Q: What does rev-vdW-DF2//r2SCAN+rVV10 give for MoCl5 adsorbed on a full inhibitor layer of trimethoxy(propyl)silane (bound by Si(nPr)(OMe)3 + H* → SiC5H13O2* + CH4O; 2.5 per nm²) on amorphous HfO2 film surface with an areal OH density of 6.7/nm² (1.19 nm² supercell) (remark: not checked against measurements; one patch of a glass that a learned potential made)?
A: The adsorption energy of the intact molecule, negative when bound is -0.59 eV.